amorphous HfO$_{2}$ with 6.7 OH/nm², reaction [C6H6N]* + ZrCl4 → Cl* + [C6H6N]ZrCl3 at a full inhibitor layer of aniline (bound by aniline + OH* → C6H6N* + H2O; 4.2 per nm²), less one molecule per cell,, 1.19 nm² supercell; rev-vdW-DF2//r2SCAN+rVV10 (remark: not checked against measurements; in the adsorbed product the ligand only bridges to the surface; one patch of a glass that a learned potential made); reaction energy (from the separated reactants to the adsorbed products) -0.55 eV